First-principles data

1. BaSc2As2O (space group P4/mmm): r2SCAN mean interband ε2 from 800 to 2500 nm 3.6
2. Al4Cu3PtLa2 (space group P-4m2): r2SCAN elastic constant (C11) 159 GPa, elastic constant (C12) 45.9 GPa, elastic constant (C13) 79.2 GPa, elastic constant (C33) 121 GPa, elastic constant (C44) 43.8 GPa, elastic constant (C66) 29.0 GPa
3. ZnPdRhZr (space group I-4m2): r2SCAN interband ε2 (3 eV) 16, interband ε2 (5 eV) 12
4. KLiIrCl6 (space group P-31c): HSE06 calculated band gap 1.28 eV
5. Sr2SBr2 (space group P-3m1): r2SCAN+rVV10 distance to the next valence band 0.05 eV
6. SnKCs2Br6 (space group I4/m): r2SCAN+rVV10 net magnetic moment 0.00 μB per atom
7. PuCaCs2Cl6 (space group Fm-3m): r2SCAN+rVV10 volume 32.9 Å³ per atom
8. ordered ScSe0.25S0.75 (space group Pm-3m): r2SCAN absorption of a small sphere in water (400 to 700 nm) 53 μm²/μm³, absorption of a small sphere in water (700 to 1350 nm) 4.4 μm²/μm³